{"compound": "LaZnPO", "space_group": "R-3m", "method": "r²SCAN", "remark": "without LO-TO splitting", "highest Γ-point phonon frequency [cm-1]": 417}
{"compound": "ordered Sc0.8Ga0.2N", "space_group": "R-3m", "method": "HSE06", "remark": "without LO-TO splitting", "highest Γ-point phonon frequency [cm-1]": 704}
{"compound": "ordered NbGa0.5Al1.5", "space_group": "R-3m", "system": "at 9 GPa", "method": "r²SCAN", "remark": "without LO-TO splitting", "highest Γ-point phonon frequency [cm-1]": 585}
{"compound": "BaSn2N2", "space_group": "R-3m", "method": "vdW-DF2", "remark": "doubtful: it relaxed to a cell whose proportions differ from the given one's by over 8%; without LO-TO splitting", "highest Γ-point phonon frequency [cm-1]": 434}
{"compound": "BaMgPF", "space_group": "P4/nmm", "method": "PBEsol", "remark": "without LO-TO splitting", "highest Γ-point phonon frequency [cm-1]": 370}
{"compound": "In3Al3P2Sb4", "space_group": "P3m1", "method": "MACE-MPA-0 (machine-learned potential)", "remark": "without LO-TO splitting", "highest Γ-point phonon frequency [cm-1]": 389}
{"compound": "RbCsMgBrCl3", "space_group": "I4mm", "system": "+1% equibiaxial strain in (001)", "method": "HSE06", "remark": "without LO-TO splitting", "highest Γ-point phonon frequency [cm-1]": 265}
{"compound": "W3Cr", "space_group": "Pm-3n", "method": "PBEsol", "remark": "without LO-TO splitting", "highest Γ-point phonon frequency [cm-1]": 289}
{"compound": "Mg2LaCdP3", "space_group": "P63/mmc", "system": "same cell size and shape as Mg2LaZnP3", "method": "r²SCAN", "remark": "doubtful: the smearing may have much effect on the result; without LO-TO splitting", "highest Γ-point phonon frequency [cm-1]": 396}
{"compound": "ordered Cd0.4Hg0.4Zn0.2S", "space_group": "R3m", "system": "+1.5% equibiaxial strain in (0001)", "method": "PBEsol", "remark": "without LO-TO splitting", "highest Γ-point phonon frequency [cm-1]": 315}
{"compound": "GeS2", "space_group": "I-42d", "system": "-1.5% equibiaxial strain in (001)", "method": "r²SCAN", "remark": "without LO-TO splitting", "highest Γ-point phonon frequency [cm-1]": 403}
{"compound": "ordered InP0.2Sb0.8", "space_group": "R3m", "system": "-1.5% equibiaxial strain in (0001)", "method": "PBEsol", "remark": "without LO-TO splitting", "highest Γ-point phonon frequency [cm-1]": 296}